Ti2ZrPb3O9 (Cmm2), at a pressure of 7.5 GPa / DFT (PBE) / lowest zone-center optical phonon frequency (negative if imaginary): 28.83 cm^-1
4H-GeC (P63mc), -1% biaxial strain in the (0001) plane / MACE-MPA-0 (machine-learned potential) / lowest zone-center optical phonon frequency (negative if imaginary): 105.9 cm^-1
Ga2SeS, 2D sheet / DFT-LDA / lowest zone-center optical phonon frequency (negative if imaginary): 61.62 cm^-1
Pd2GeSi (P4/mmm) / DFT (PBEsol) / lowest zone-center optical phonon frequency (negative if imaginary): 55.35 cm^-1
Co2CuAuAs2 (P-4m2) / PET-OMat-S (machine-learned potential) / lowest zone-center optical phonon frequency (negative if imaginary): -60.04 cm^-1
cubic ScN, uniaxial strain ε = +1.2% along [110] / PET-MAD-S 1.6 (machine-learned potential) / lowest zone-center optical phonon frequency (negative if imaginary): 348.1 cm^-1
AlB5As6 (P-6m2) / PBE+D3(BJ) / lowest zone-center optical phonon frequency (negative if imaginary): -325.0 cm^-1
PdPtSbPb (P3m1) / PET-OMAD-S (machine-learned potential) / lowest zone-center optical phonon frequency (negative if imaginary): 79.88 cm^-1
NaInSe2 (R-3m), +2.4% uniaxial strain along [1-100], other dimensions held / revPBE+D3(BJ) / lowest zone-center optical phonon frequency (negative if imaginary): 96.29 cm^-1
BaCaNb2O6 (Amm2) / SevenNet-0 (machine-learned potential) / lowest zone-center optical phonon frequency (negative if imaginary): 39.13 cm^-1
GaAlCO (R3m), at a pressure of 20 GPa / DFT (PBE) / lowest zone-center optical phonon frequency (negative if imaginary): 144.0 cm^-1
alpha-Zr (P63/mmc), under biaxial strain of +1% in the (10-10) plane / EAM (force field) / lowest zone-center optical phonon frequency (negative if imaginary): 85.36 cm^-1